| Formula | Functional | Remark | E_TS − E_IS, with the adsorbed reactant as initial state [eV] |
|---|---|---|---|
| reaction AlH2(EtCp)* → AlH(EtCp)* + H* on Al-terminated NiAl(100) | optB88-vdW//rev-vdW-DF2 | the same calculation in rev-vdW-DF2 missed its lab check; an adsorbate's ring lies on the surface, and has nearly left its metal | 0.69 |
| decomposition of adsorbed CH₃C(C)CH to adsorbed CH₃CCH and adsorbed atomic carbon on Al/Ru-terminated RuAl(110) | rev-vdW-DF2 | this method missed its lab check | 0.88 |